{"compound": "hydrogen substituted on the oxygen site at the 180° domain wall on (010) in ferroelectric Pca2_1 Hf0.5Zr0.5O2", "system": "tetragonal pattern maintained, in-register polar layers, cation planes alternating along the c axis, defect charge +1, position (0.25, 0.75, 0.25) in nonpolar parent coordinates, O site with CN = 3, DW area per defect 53 Å²", "method": "r2SCAN+rVV10", "distance from H to its nearest bonded neighbor at the lowest-energy domain-wall site [angstrom]": 2.09, "QB(H), lowest-energy site at the wall [e]": -0.64, "shortest bond length of H in the energetically favoured domain [angstrom]": 2.13, "QTAIM (Bader) net charge of H in its favored domain [e]": -0.65}